* Br-atom loss on electron ionization of gaseous PF$_2$Br (products: PF$_2$⁺ + Br + 2 e⁻): r2SCAN-D4//ωB97X-D3(BJ) (remark: not checked against measurements) thermochemical reaction threshold ΔE(0 K) 12.05 eV
* reaction Se(SiH$_3$)(g) + e⁻ → Se⁺(g) + SiH$_3$(g) + 2e⁻: CCSD(T)//ωB97X-D3(BJ) (remark: not checked against measurements) thermochemical reaction threshold ΔE(0 K) 12.68 eV
* reaction GeF$_4$(NH$_3$)(g) + e⁻ → GeF$_3$(NH$_3$)(g) + F⁻(g): PBE0-D3(BJ)//ωB97X-D3(BJ) (remark: not checked against measurements) thermochemical reaction threshold ΔE(0 K) 1.94 eV
* gas-phase dissociative electron attachment e⁻ + AgCp → Ag + Cp⁻: B2GP-PLYP-D3(BJ)//ωB97X-D3(BJ) (remark: not checked against measurements) thermochemical reaction threshold ΔE(0 K) -0.22 eV